First-principles data

| crystal | system | theory | remark | result |
|---|---|---|---|---|
| rutile SnO2(110), hydroxylated (terminal OH: 4.7 nm⁻², bridging OH: 4.7 nm⁻²) | tetrakis(dimethylamido)hafnium adsorbed, 1.29 nm² surface unit cell | r2SCAN+rVV10 | a lower, reacted state exists; an electron probably moves on adsorption; sensitive to the slab's thickness | closest approach of the molecule's Hf to any surface O atom 2.24 Å; closest approach of the molecule's N to any surface H atom 2.00 Å; adsorption-induced elongation of the molecule's longest-stretched Hf-N bond 6 %; Q_Bader(adsorbate) 0.65 e |
| (2×1)-reconstructed Si(100) with each dimer capped by one OH and one H (OH groups all on the same side of the row) | HfCl4 adsorbed on a full inhibitor layer of (dimethylamino)trimethylsilane (bound by SiMe3(NMe2) + H* → SiC3H9* + C2H7N; 3.4 per nm²), less one molecule per cell,, 1.18 nm² surface unit cell | r2SCAN+rVV10 | - | closest approach of the molecule's Hf to any surface O atom 2.33 Å; z-position of the precursor Hf relative to the top heavy atom of the undisturbed layer -0.9 Å |